DFT results

According to hybrid DFT (HSE06), PbAcTaO6 [P-31c] has a calculated band gap of 3.5 eV.

According to r2SCAN+U+rVV10, LiBaVCl$_{6}$ [P312, #149] has an effective density of valence states at 300 K of 2.6e+20 per cm³, a distance to the next valence band of its spin of 0.05 eV and a distance to the valence top of the other spin of 1.03 eV.

According to DFT (r2SCAN), Na$_{3}$HfF$_{7}$ [Cm, #8] has a volume of 14 Å³/atom.

At the DFT (r2SCAN) level, AgInSe$_{2}$ [R$\bar{3}$m, #166] shows a plasma frequency of 1.21 eV, a rms Fermi velocity of 2.88 ×10⁵ m/s, a resistivity times mean free path of 109 ×10⁻¹⁶ Ω m², a lowest plasma frequency of 1.14 eV, a highest plasma frequency of 1.33 eV and a resistivity times mean free path along best axis of 89.5 ×10⁻¹⁶ Ω m².